DFT results

Formula	Theory	Remark	Result
dissociation of adsorbed SiBr$_{3}$CH$_{3}$ into adsorbed SiBr$_{2}$CH$_{3}$ and Br on W(110)	rev-vdW-DF2	-	Si-Br separation at the saddle point for the dissociating bond 2.48 Å; magnitude of the imaginary vibrational wavenumber at the saddle point, slab kept rigid 113 cm^-1; Bader charge on the adsorbate in the transition state (net) -0.37 e; ΔZPE‡ (forward) -0.03 eV
gas-phase reaction SiH3(NiPr2) + NH3 → SiH3(NH2) + HNiPr2	ωB97M-V//PBE0-D3(BJ)	not checked against measurements	heat of reaction at 298 K (ΔH, negative if exothermic) -6.1 kJ/mol; Gibbs free energy change of the reaction at 298 K and 1 bar -14 kJ/mol; Gibbs free energy change of the reaction at 500 K and 1 bar -20 kJ/mol; Gibbs free energy change of the reaction at 700 K and 1 bar -26 kJ/mol
AlHCp adsorbed on Al-terminated RuAl(100)	rev-vdW-DF2	-	nearest-neighbour Al_ads–Ru_surf distance 2.42 Å; shortest bond from adsorbate Al to surface Al 2.55 Å; nearest-neighbour H_ads–Al_surf distance 1.79 Å; d_Al–C of the adsorbed species 2.18 Å; length of the longest C-C bond within the adsorbed species 1.46 Å; d_Al–H of the adsorbed species 1.76 Å
the gas-phase reaction FeCpCl(CO)2 → FeCl(CO)2 + Cp	ωB97M(2)//PBE0-D3(BJ)	not checked against measurements; far from the other functionals; a ground state's spin is unsure	bond dissociation enthalpy (BDE) at 298 K 460.7 kJ/mol